PbTiO₃–CaZrO₃ heterointerface, pseudomorphic on CaZrO₃(001) by a dielectric-dependent hybrid+SOC -> valence band offset ΔE_v (positive if lower in CaZrO₃) 1.537 eV, computed bandgap of PbTiO₃ 2.338 eV, computed bandgap of CaZrO₃ 6.155 eV
SrZrO3/SrSnO3 on SrZrO3(001) by a dielectric-dependent hybrid+SOC -> valence band offset ΔE_v (positive if lower in SrSnO₃) 0.069 eV, computed bandgap of SrZrO₃ 5.925 eV, computed bandgap of SrSnO₃ 4.023 eV